{"compound": "Zr₃N₂", "space_group": "R3m", "system": "neutral V(N) center (site 2 of 2), N-rich limit, 35-atom supercell", "method": "hybrid DFT (HSE06)", "remark": "doubtful: it includes the strain energy of another functional's geometry", "E_form [eV]": 2.94}
{"compound": "Sc2GaAl5N8", "space_group": "Cm", "system": "neutral Al vacancy (site 4 of 4), 64-atom cell, from the pure elements", "method": "DFT (PBEsol)", "E_form [eV]": 9.10}
{"compound": "Na₂TlBiI₆", "space_group": "R3", "system": "neutral V(I) center (site 1 of 2), 30-atom cell, chemical potentials of the pure elements", "method": "DFT (PBEsol)", "E_form [eV]": 2.24}
{"compound": "BaCu₂Al₃", "space_group": "P6/mmm", "system": "neutral V(Cu) center, 36-atom cell, chemical potentials of the pure elements", "method": "DFT (PBEsol)", "E_form [eV]": 0.83}
{"compound": "ordered Sn₀.₁₂₅Ge₀.₂₅Si₀.₆₂₅", "space_group": "I4̄2m", "system": "neutral Si(Ge) center, 32-atom cell, chemical potentials of the pure elements", "method": "DFT-LDA", "remark": "doubtful: it includes the strain energy of another functional's geometry", "E_form [eV]": 0.01}
{"compound": "Sb₂SnSe₅", "space_group": "P1", "system": "neutral Se(Sb) center (site 1 of 2), 32-atom cell, chemical potentials of the pure elements", "method": "rev-vdW-DF2", "remark": "doubtful: it includes the strain energy of another functional's geometry", "E_form [eV]": 1.11}
{"compound": "ordered CdSe₀.₂₅Te₀.₇₅", "space_group": "Pc", "system": "neutral V(Cd) center (site 1 of 4), 32-atom cell, chemical potentials of the pure elements", "method": "DFT (r2SCAN)", "remark": "doubtful: it includes the strain energy of another functional's geometry", "E_form [eV]": 2.84}
{"compound": "RhZn₂Ga", "space_group": "P4/mmm", "system": "neutral V(Zn) center, 32-atom cell, chemical potentials of the pure elements", "method": "MACE-MPA-0 (machine-learned potential)", "E_form [eV]": 0.40}
{"compound": "CaCu7O12", "space_group": "Im-3", "system": "neutral H interstitial, 40-atom cell, from the pure elements", "method": "r2SCAN+D3(BJ)-ATM", "E_form [eV]": -1.01}
{"compound": "RhPtAl₂", "space_group": "Cmmm", "system": "neutral Rh(Pt) center, 32-atom cell, chemical potentials of the pure elements", "method": "PET-MAD-S 1.6 (machine-learned potential)", "E_form [eV]": -0.28}
{"compound": "LiCa₂TcH₆", "space_group": "Fm3̄m", "system": "neutral V(H) center, 40-atom cell, chemical potentials of the pure elements", "method": "r2SCAN+rVV10", "E_form [eV]": 1.79}
{"compound": "ZrTi₂In₅", "space_group": "I4/mmm", "system": "neutral V(Ti) center, 32-atom cell, chemical potentials of the pure elements", "method": "PET-MAD-S 1.6 (machine-learned potential)", "E_form [eV]": 0.89}
{"compound": "ordered CdS₀.₂₅Te₀.₇₅", "space_group": "P4̄m2", "system": "neutral V(Cd) center (next to 2 S and 2 Te), 32-atom cell, chemical potentials of the pure elements", "method": "DFT (r2SCAN)", "E_form [eV]": 3.24}
{"compound": "CrNi₂", "space_group": "I4/mmm", "system": "neutral Ni(Cr) center, Ni-rich limit, 27-atom supercell", "method": "PET-OMat-S (machine-learned potential)", "E_form [eV]": 0.11}
{"compound": "In6AlSb7", "space_group": "Imm2", "system": "neutral Sb vacancy (site 1 of 4), 28-atom cell, from the pure elements", "method": "r2SCAN+SOC", "remark": "doubtful: it includes the strain energy of another functional's geometry", "E_form [eV]": 2.57}
{"compound": "BSF", "space_group": "P21/m", "system": "neutral S interstitial, 24-atom cell, from the pure elements", "method": "rVV10", "E_form [eV]": 1.63}
{"compound": "HfZr₂Ti₃N₆", "space_group": "P2/m", "system": "neutral Cᵢ center, 24-atom cell, chemical potentials of the pure elements", "method": "r2SCAN+SOC", "remark": "doubtful: it includes the strain energy of another functional's geometry", "E_form [eV]": 3.45}
{"compound": "V₇Ru", "space_group": "Im3̄m", "system": "neutral vanadium-on-Ru antisite, Ru-rich limit, 32-atom supercell", "method": "SevenNet-l3i5 (machine-learned potential)", "E_form [eV]": -0.60}
{"compound": "Y₆AlSb₂", "space_group": "P6̄2m", "system": "neutral Al(Sb) center, 27-atom cell, chemical potentials of the pure elements", "method": "DFT (r2SCAN)", "E_form [eV]": 2.06}
{"compound": "Nb₂Mn₃Pt", "space_group": "R3̄m", "system": "neutral Pt(Nb) center, 24-atom cell, chemical potentials of the pure elements", "method": "DFT (PBEsol)", "E_form [eV]": 0.32}
{"compound": "HgGaAlS₃Se", "space_group": "P1", "system": "neutral Hᵢ center, 35-atom cell, chemical potentials of the pure elements", "method": "r2SCAN+rVV10", "E_form [eV]": 1.61}
{"compound": "RbMnO₆I", "space_group": "P312", "system": "neutral Hᵢ center, 27-atom cell, chemical potentials of the pure elements", "method": "DFT (r2SCAN)", "remark": "doubtful", "E_form [eV]": -0.05}
{"compound": "Mg₂Au₂Ag", "space_group": "P4/mbm", "system": "neutral Au(Mg) center, 30-atom cell, chemical potentials of the pure elements", "method": "hybrid DFT (HSE06)", "remark": "doubtful: it includes the strain energy of another functional's geometry", "E_form [eV]": 1.04}
{"compound": "LaAl₃Si", "space_group": "I4mm", "system": "neutral V(Al) center (4-fold site), 25-atom cell, chemical potentials of the pure elements", "method": "DFT (r2SCAN)", "E_form [eV]": 0.58}
{"compound": "Y₆ZnGeN₈", "space_group": "P4̄2m", "system": "neutral V(N) center (next to 1 Ge), 32-atom cell, chemical potentials of the pure elements", "method": "PET-OMat-S (machine-learned potential)", "E_form [eV]": 2.35}
{"compound": "B₂NP", "space_group": "R3m", "system": "neutral V(B) center (site 4 of 4), 32-atom cell, chemical potentials of the pure elements", "method": "DFT (r2SCAN)", "E_form [eV]": 2.83}
{"compound": "CsInBr2", "space_group": "C2/c", "system": "neutral Br vacancy, 32-atom cell, from the pure elements", "method": "DFT-LDA", "remark": "doubtful: it includes the strain energy of another functional's geometry", "E_form [eV]": 3.73}
{"compound": "Ti₃Sb", "space_group": "I4/mmm", "system": "neutral Oᵢ center, Ti-rich limit, 36-atom supercell", "method": "DFT (r2SCAN)", "E_form [eV]": -5.04}
{"compound": "Zr3Co8Ni", "space_group": "Cm", "system": "neutral Zr-on-Co antisite (site 1 of 4), 36-atom cell, from the pure elements", "method": "hybrid DFT (HSE06)", "remark": "doubtful: it includes the strain energy of another functional's geometry", "E_form [eV]": 1.26}
{"compound": "Mg₄SnSiO₈", "space_group": "P3m1", "system": "neutral Liᵢ center, 42-atom cell, chemical potentials of the pure elements", "method": "r2SCAN+D3(BJ)-ATM", "E_form [eV]": -0.60}
{"compound": "V₃W₃N₄", "space_group": "P4mm", "system": "neutral Vac(N) center (site 3 of 4), 40-atom cell, chemical potentials of the pure elements", "method": "DFT-LDA", "remark": "doubtful: it includes the strain energy of another functional's geometry", "E_form [eV]": 1.21}
{"compound": "ZrSn₂Se₆", "space_group": "P3̄m1", "system": "neutral V(Zr) center, 36-atom cell, chemical potentials of the pure elements", "method": "PET-OMat-S+D3(BJ) (machine-learned potential)", "E_form [eV]": 6.39}